Simulation summary

- triclinic Cu8Fe4Sc4Ti2O21 (space group P1): r2SCAN+U density 4.85 g/cc